an O vacancy with added H near the interface of amorphous HfO2 on amorphous InGa3Zn2O8, 0.1 Å into the amorphous HfO2 from interface 2 by HSE (remark: one site in one model; shallow levels aren't counted; the passivant doesn't stay bonded at the defect; a nearby site is lower; a lower state of another sort isn't counted) -> q for E_VBM ≤ E_F ≤ E_CBM in a-InGa₃Zn₂O₈ 3 e
Ge_Ga point defect close to the interface of amorphous Al₂O₃ on amorphous InGa₃Zn₂O₈, 2.1 Å into the amorphous InGa3Zn2O8 from interface 1 by r²SCAN (remark: one site in one model; shallow levels aren't counted) -> q for E_VBM ≤ E_F ≤ E_CBM in a-InGa₃Zn₂O₈ 1 e